Within r2SCAN+rVV10, HfCl4 adsorbed on a full inhibitor layer of benzotriazole (bound by benzotriazole + OH* → C6H4N3* + H2O; 2.1 per nm²) on a-SiO2 with an OH site density of 4.1 sites/nm² (slab cell with a surface area of 1.45 nm²) (remark: one patch of a glass that a learned potential made; the slab has a lower form) is found to have a shortest distance from the molecule's Hf to the surface's O of 2.29 Å, a height of the precursor's Hf above the undisturbed layer's top heavy atom of -0.9 Å and a net Bader charge of the adsorbed molecule of -0.05 e.